First-principles data

RbSn2F5 in Imm2, gap: G0W0, wavelength: 240, thickness: 500 by r2SCAN+rVV10 with independent particles and G0W0's gap, at 240 nm (remark: on G0W0's gap) -> index of refraction n for 240 nm light 2.04, birefringence at 240 nm 0.150